DFT results

compound	symmetry	case	functional	remark	surface formation energy [J/m²]
YInSe2	R3m	(11-20) face, 8.1 Å film	PBEsol	-	0.6
Ga2AlSb3	Cmc21	(1 0 0) face, 19.4 Å film	PBEsol	-	0.5
Hf2GaN	R-3m	(11-20) face, 6.4 Å film	BLYP	doubtful: it includes the strain energy of another functional's geometry	1.5
Mo2RhNi	Pmmm	(1 1 0) face, 11.0 Å film	r2SCAN+rVV10	-	2.9
GaAlS3	Pnma	(0 1 0) face, 5.3 Å film	PBEsol	-	0.6
V3CrMn	Cmcm	(001) surface, 8.1 Å film	r2SCAN-L	doubtful: it includes the strain energy of another functional's geometry	3.0
Heusler MnRu2Sn	-	(1 1 0) face, 4.3 Å film	PBEsol	not the ground state	1.9
Li2RaGeSe4	I-42m	(1 0 0) face, 3.5 Å film	r2SCAN	-	0.4
Ti3Ru2Au	P4/mmm	(101) surface, 11.6 Å film	PET-OMat-S (machine-learned potential)	-	2.1
Sc3Pd2	P4/mmm	(1 1 0) face, 4.6 Å film	r2SCAN	-	1.2
TaMo2C	P63/mmc	(11-20) face, 7.5 Å film	PBEsol	-	3.0
MnFe4	R-3m	(0001) face, 8.0 Å film	SevenNet-l3i5 (machine-learned potential)	-	2.4
CuCd2GaS4	Cm	(0 1 0) face, 3.9 Å film	LDA	doubtful: it includes the strain energy of another functional's geometry	0.4
MnFe2CoNi2	P4mm	(1 1 0) face, 6.9 Å film	HSE06	doubtful: it includes the strain energy of another functional's geometry	1.1
LiFeCl4	I-4	(1 0 0) face, 11.1 Å film	r2SCAN	-	0.1
BaRh2Zn	R-3m	(10-10) face, 7.7 Å film	MACE-MPA-0 (machine-learned potential)	-	1.0
Hf2TiCrC4	C2/m	(0 1 0) face, 6.3 Å film	MACE-MPA-0 (machine-learned potential)	-	2.8
HfWSi2C4	P3m1	(11-20) face, 4.8 Å film	PBEsol	-	1.9
Cu2HgGeS2Se2	Fmm2	(1 1 0) face, 14.0 Å film	r2SCAN+D3(BJ)-ATM	-	0.7
ScNi2P2	I4/mmm	(1 0 0) face, 5.6 Å film	HSE03	doubtful: it includes the strain energy of another functional's geometry	1.7
La2Fe2P2N	C2/m	(1 1 0) face, 3.5 Å film	r2SCAN+rVV10	doubtful: it includes the strain energy of another functional's geometry	1.5
PdNi2B	Cmcm	(010) surface, 8.3 Å film	MACE-MPA-0 (machine-learned potential)	-	1.9
Zr2NiS4	Cm	(0 1 0) face, 5.5 Å film	LDA	doubtful: it includes the strain energy of another functional's geometry	1.3
FePt3Ga	C2/c	(0 0 1) face, 6.6 Å film	SevenNet-0 (machine-learned potential)	-	1.3
Ta3C2	R-3m	(11-20) face, 9.4 Å film	PET-OMat-S (machine-learned potential)	-	3.2
BaCaZnAs2	Cmc21	(0 1 0) face, 8.5 Å film	HSE06	-	0.7
Ta2NbMo8	C2/m	(001) surface, 6.8 Å film	r2SCAN	-	3.5
Sc3Ir2Cu	Cmmm	(100) surface, 4.6 Å film	HSE06	doubtful: it includes the strain energy of another functional's geometry	1.5
cubic BaSi2	-	(0 0 1) face, 8.3 Å film	PBEsol	-	0.8
FeCo4Al5	P4/mmm	(1 1 0) face, 6.0 Å film	EAM (force field)	-	1.4
HfWTi2O8	Cmmm	(1 0 0) face, 9.9 Å film	r2SCAN	-	1.2
Ca2PdCuAl4	Amm2	(0 1 0) face, 6.2 Å film	HISS	doubtful: it includes the strain energy of another functional's geometry	1.3